First-principles data

At the r2SCAN meta-GGA level, Ti on Zr's site in monoclinic ZrO2 [P21/c] (net spin 0 μB at charge 0 and 1 μB at charge -1) (remark: the host also self-traps holes; such energies were too low in their lab check) shows a vertical optical emission energy, defect to valence band, charge -1 before capture of 2.47 eV. At the rev-vdW-DF2 level, a MoS2 monolayer on a polar α-In2Se3 monolayer (polar layer strained to fit √7×√7 on 2×2 cells rotated by 19°, upon reversing its dipole from pointing away from MoS2 to pointing toward it) (remark: not checked against measurements; sensitive to the choice of valence shells) shows an energy change per unit area of 1.26 meV Å⁻². According to PBEsol + Kubo-Greenwood, randomly placed Pd atoms on Cu sites in CuAl2 [I4/mcm] (2.9 per 100 lattice sites, or 9% of the Cu sites, atoms at rest, averaged over directions) (remark: the extrapolation to zero broadening is over 20% unsure; may be somewhat high, as the method gives the perfect crystal a resistivity too) has a residual (zero-temperature) resistivity of 3.7 micro-ohm cm and a ρ_res/c (c = defect concentration) of 1.3 μΩ cm per % of sites. According to PBE0-D4//rev-vdW-DF2, Pb(C4H10NS)2 in the solid state, C4H10NS being SMILES CN(C)CC[S-] (molecular crystal, space group P212121, 4 formula units per primitive cell, an ordered model of a disordered crystal) (remark: the same calculation in rev-vdW-DF2 missed its lab check on differences between like compounds; melting and decomposition are ignored; this method overstates metal-organics' vapor pressures, on average over tenfold) has a log10 VP (Pa, 25 °C) of -4.2, a log10 VP (Pa, 125 °C) of 1.0, a log10 VP (Pa, 175 °C) of 2.7, a log10 VP (Pa, 225 °C) of 4.0 and a T_sub at a vapor pressure of 1 Torr of 431 K.